1. BiCsMo2O8 (P2/c, monoclinic): DFT-HSE06 computed least direct gap 3.55 eV